Computed values

With DFT (PBE), we obtain for ZnNaKTe2 (C2/m) a modulus of elasticity in shear of 5.5 GPa and a modulus of elasticity of 15 GPa.
Calculations on Mo4TaSb4 (I4/m) with r2SCAN meta-GGA yield a modulus of elasticity in shear of 72 GPa and a modulus of elasticity of 180 GPa.